First-principles data

AlN (aluminium nitride), (Hf_Al + Va_Al) complex, charge +1, spin 3/2, about Cs symmetry, nucleus: N with 3 Al at 1.89 to 1.94 Å, 3.54 Å from the atom with the most spin
functional: HSE
remark: the ground state is unsure
principal ¹⁴N hyperfine value (smallest in size): -2.47 MHz
principal ¹⁴N hyperfine value (middle in size): -2.53 MHz
principal ¹⁴N hyperfine value (largest in size): 34.1 MHz
core-polarization part of the isotropic ¹⁴N hyperfine coupling: -12.2 MHz

GaN (gallium(III) nitride), Pt_Ga, charge +2, spin 1/2, about Cs symmetry, nucleus: N with 4 Ga at 1.92 to 1.96 Å, 4.91 Å from the atom with the most spin, mean of 2 alike
functional: HSE
principal ¹⁴N hyperfine value (smallest in size): 2.14 MHz
principal ¹⁴N hyperfine value (middle in size): 2.15 MHz
principal ¹⁴N hyperfine value (largest in size): 6.14 MHz
core-polarization part of the isotropic ¹⁴N hyperfine coupling: -1.30 MHz